DFT results

| formula | system | theory | net unpaired spin on all hafnium atoms combined [electrons] | net unpaired spin on all manganese atoms combined [electrons] | net unpaired spin on all oxygen atoms combined [electrons] |
|---|---|---|---|---|---|
| monoclinic hafnium oxide | Mn_Hf, +2 charge state, S = 5/2, symmetry close to C1 | hybrid DFT (HSE06) | -0.04 | 2.96 | 2.08 |